With HSE06, we obtain for the point defect Vac$_{\mathrm{Ti}}^{0}$ in hexagonal MgTi$_2$C [P6$_3$/mmc] (calculated in a cell of 32 atoms) a DOS within ~0.4 eV of E$_F$ of 0.526 states/eV per atom.
Calculations on a (11$\bar{2}$0) surface slab of NiSnBi (thickness t ≈ 8 Å (ordered-cell indices), Pb substitution at the outermost Sn sites) with r2SCAN yield a calculated electronic band gap of 0.00 eV.
With EAM (force field), we obtain for tetragonal Ta$_2$Pt [I4/mcm] an elastic stiffness constant C$_{44}$ of 66.63 GPa, a Voigt-Reuss-Hill Poisson ratio ν$_{VRH}$ of 0.361, an isotropic aggregate V$_P$ of 3.982 km s⁻¹, a v$_t$ (polycrystal) of 1.856 km s⁻¹ and an elastic-constant Debye temperature T$_D$ of 238.4 K.
Calculations on the (11-20) surface of BaIrRhCu [R3m] (4.3 Å film) with PET-OMat-S (machine-learned potential) yield a surface energy σ of 1.22 J/m^2.
Calculations on the (100) surface of monoclinic PtTe$_5$ [P2/m] (d$_{slab}$ = 20.4 Å) with vdW-DF3-opt2 yield a DOS within ~0.2 eV of E$_F$ of 0.466 states/eV per atom.
Calculations on the (100) surface of SrCuO2 [Cmcm] (8.9 Å film) with BEEF-vdW (remark: doubtful: it includes the strain energy of another functional's geometry) yield a surface energy σ of 1.02 J/m^2.
With optB86b-vdW, we obtain for the point defect Mg$_{\mathrm{Si}}$ in SrSi2-type BaSi$_2$ (1 out of 16) (remark: doubtful: it includes the strain energy of another functional's geometry) a substitution energy E$_{sub}$ of 0.56 eV.
Calculations on the (010) surface of monoclinic VMoAs$_4$ [Cm] (d$_{slab}$ = 4.9 Å) with r2SCAN yield a surface energy σ of 1.53 J/m^2.
With PBEsol, we obtain for KCd2Zn2As3 [R-3m] (remark: without LO-TO splitting) an ω$_{max}$(Γ) of 221 cm^-1.
With mBEEF, we obtain for the (100) surface of tetragonal ordered MgS$_{0.2}$Te$_{0.8}$ [I$\bar{4}$m2] (d$_{slab}$ = 6.7 Å) (remark: doubtful: the cells may differ in a second way, such as a distortion that only some of them made, so their differences needn't come from the stated change) an electron affinity of 3.15 eV.
With r2SCAN, we obtain for the (010) surface of orthorhombic Ba$_2$Ag [Pnma] (d$_{slab}$ = 9.5 Å) an average nearest-neighbour interatomic distance of 3.208 Å, a film thickness (nucleus to nucleus) of 7.476 Å and a minimum nearest-neighbour distance of 2.864 Å.
With r²SCAN+SOC, we obtain for the (001) surface of orthorhombic HfTi$_2$Sb [Cmcm] (d$_{slab}$ = 5.9 Å) a calculated electronic band gap of 0.00 eV.
With vdW-DF2, we obtain for the (010) surface of orthorhombic NbCoAs [Pnma] (d$_{slab}$ = 7.4 Å) a calculated electronic band gap of 0.00 eV.
With WC, we obtain for Fe substituting for Cu in MoCuAl4 [P4/mmm] (1 in 4) (remark: doubtful: it includes the strain energy of another functional's geometry) a substitution energy E$_{sub}$ of 0.83 eV.
Calculations on Sb substituting for Sn in Gd2Au2Sn [P4/mbm] (1 in 6) with PBEsol yield a DOS within ~0.4 eV of E$_F$ of 1.024 states/eV per atom, a spin polarization ratio near the Fermi energy of -52.56 %, a net μ$_{spin}$ per cell of 84.77 Bohr magnetons and a largest local magnetic moment (spin contribution) of 6.965 Bohr magnetons.
Calculations on the point defect Re$_{\mathrm{Co}}$ in cubic Mn$_2$CoAl [F$\bar{4}$3m] (1 out of 8) with B1WC (remark: doubtful) yield a calculated E$_{gap}$ (HOMO-LUMO) of 0.000 eV, a net μ$_{spin}$ per cell of 62 Bohr magnetons and a largest local magnetic moment (spin contribution) of 3.698 Bohr magnetons.
Calculations on the (010) surface of orthorhombic VPd$_5$ [Cmmm] (d$_{slab}$ = 17.1 Å) with r²SCAN+rVV10 yield an E$_{vac}$ − E$_F$ of 4.83 eV.
With r²SCAN-L, we obtain for a sheet of CuSe2Cl [P21/c] (5 layers) an electron affinity of 4.89 eV.
With r²SCAN+SOC, we obtain for Ge substituting for Si in Sc4Si3 [I-43d] (1 in 12) a substitution energy E$_{sub}$ of -0.36 eV.
With r2SCAN, we obtain for the (11$\bar{2}$0) surface of trigonal YCuS$_2$ [P3m1] (d$_{slab}$ = 3.9 Å) a calculated minimum direct band gap of 2.310 eV.
With PBEsol, we obtain for the (001) surface of MgZnSi2O6 [C2/c] (5.0 Å film) a surface energy σ of 1.21 J/m^2.
Calculations on the (11$\bar{2}$0) surface of rhombohedral ordered Cd$_{0.2}$Zn$_{0.8}$S$_{0.4}$Te$_{0.6}$ [R3m] (d$_{slab}$ = 4.2 Å) with HISS+SOC yield a calculated electronic band gap of 3.56 eV.
Calculations on TaNb3Ni16Al4 [P-43m] with BEEF-vdW (remark: doubtful: it includes the strain energy of another functional's geometry) yield a formation energy from the elements of -0.28 eV atom⁻¹.
Calculations on the point defect Zr$_{\mathrm{Pt}}$ in A15 Nb$_3$Pt [Pm$\bar{3}$n] (1 out of 8) with MS-PBEl (remark: doubtful: it includes the strain energy of another functional's geometry) yield a substitution energy E$_{sub}$ of 2.16 eV.
Calculations on AgAlSiTe3Se [P1] with HSE06 yield a Se–neighbour distance averaged over the 3 closest atoms of 2.481 Å.
Calculations on monoclinic Sc$_5$CuSe$_5$S$_3$ [Cm] with r2SCAN yield a hole effective mass (harmonic mean over directions) of 0.897 m0 and an excess enthalpy over a mechanical mixture of F$\bar{4}$3m Sc$_5$CuS$_8$ and F$\bar{4}$3m Sc$_5$CuSe$_8$ of 0.894 meV/atom.
With HISS, we obtain for tetragonal GdFe$_2$B$_2$ [I4/mmm] a DOS within ~0.2 eV of E$_F$ of 0.265 states/eV per atom, a spin polarization ratio near the Fermi energy of 0.97 % and a largest local magnetic moment (spin contribution) of 7.092 Bohr magnetons.
Calculations on tetragonal LaGa$_2$Al$_2$ [I4/mmm] with HSE06 yield a DOS within ~0.4 eV of E$_F$ of 0.373 states/eV per atom.
Calculations on the point defect In$_{\mathrm{Ge}}$ in triclinic K$_3$H$_2$GeNO$_3$ [P$\bar{1}$] (1 out of 4) with mBEEF yield a net μ$_{spin}$ per cell of 1 Bohr magnetons and a largest local magnetic moment (spin contribution) of 0.462 Bohr magnetons.
With HISS, we obtain for the (100) surface of tetragonal LaAgOSe [P4/nmm] (d$_{slab}$ = 10.2 Å) an electron affinity of 2.40 eV.
With rVV10, we obtain for Sc2FeCo3 [R-3m] a DOS within ~0.4 eV of E$_F$ of 1.046 states/eV per atom, a spin polarization ratio near the Fermi energy of -30.43 % and a largest local magnetic moment (spin contribution) of 2.097 Bohr magnetons.
With PET-MAD-S 1.6 (machine-learned potential), we obtain for a neutral Y vacancy in Y3AgIn5 [P31m] (27-atom cell, from the pure elements) a defect formation energy of 2.74 eV.